rev-vdW-DF2 run on Pb₂Si₃C₄Ge (P3m1, No. 156) finished: near-Fermi-level density of states (DOS, window half-width ≈ 0.2 eV) = 0.155 states/eV per atom
DFT (PBEsol) run on AlCu (Fd3̄m, No. 227) (remark: doubtful) finished: near-Fermi-level density of states (DOS, window half-width ≈ 0.4 eV) = 0.344 states/eV per atom
DFT (r2SCAN) run on β-cadmium indium selenide (I4̄, No. 82) finished: cell volume per atom = 29 Å^3/atom
PET-OMat-S+D3(BJ) (machine-learned potential) run on PbGeAs₂ (R3m, No. 160) finished: elastic tensor component C11 = 53.91 GPa, elastic tensor component C12 = 10.47 GPa, elastic tensor component C13 = 2.84 GPa, elastic tensor component C33 = 34.57 GPa, elastic tensor component C44 = -9.12 GPa
PET-OMat-S (machine-learned potential) run on FeNi₅ (P3̄m1, No. 164), -2.4% uniaxial deformation along [0001] finished: strain energy = 6.594 meV atom⁻¹, uniaxial normal stress (compression negative) = -8.144 GPa
DFT (PBE) run on SiTiN₂ (R3̄m, No. 166) finished: cell volume per atom = 9 Å^3/atom
DFT-LDA run on CsMn₂P₂ (I4/mmm, No. 139), +1.6% (001) biaxial strain, out-of-plane dimension fixed finished: calculated Eg = 0.0 eV
PBE+D4 run on Li₆S₂HCl (C2, No. 5) finished: electron band mass = 0.60 m_0